* alpha-cristobalite SiO2 (101) surface carrying 4.9 × 10¹⁴ single silanols/cm², band of the antisymmetric C-H stretch of CH3 bonded to N (the higher in wavenumber of 2 such; one mode per cell) at the reacting site after the step O-Hf(C5H5)(NMe2)2* → O-HfH(C5H5)(NMe2)* + MeN=CH2 (earlier: HfCp(NMe2)3 binds at O-H and loses NMe2 as HNMe2), 1.6 nm² cell: PBEsol (remark: the product may have lower forms) bond length averaged over the stretching bonds 1.101 Å
* cubic BAs in F-43m, No. 216, defect pair of a H interstitial and a H interstitial, charge 0, atom: As with 4 B at 2.03 to 2.07 Å, 2.4 Å from the defect: PBEsol ΔSCF on r²SCAN geometries (remark: such values missed their lab check) As 3d core-level shift relative to the perfect crystal -0.16 eV
* a free-standing (10-10) film of 6 cation layers cut from wurtzite (P63mc) AlN, 2×1 cell, with 3 HF taken up on each face per 31 Å² cell: r²SCAN+rVV10 (remark: not checked against measurements) average net charge from Bader analysis of surface NH attached to 3 metal centers -1.60 e
* (0001) surface of β-Si3N4 bearing 6.0 NH2 and 6.0 NH per square nanometer, band of the rock of CH3 bonded to C (mixed with the C-C stretch of CH2 bonded to C and Si; C-C stretch of CH3 bonded to C; the lower in wavenumber of 2 such; one mode per cell) at the reacting site after the step N-H* + Si(nPr)Cl3 → N-Si(nPr)Cl2* + HCl, 1.5 nm² cell: PBEsol (remark: not checked against measurements; the product may have lower forms) IR band intensity per simulation cell (electric field along the surface normal) 0.0 km/mol